DFT results

* WMoSe4 in Cmm2, interstitial H: DD-RSH-CAM charge-state transition level (+1/0) referenced to the VBM 1.01 eV, charge-state transition level (+1/0) under the CBM 0.48 eV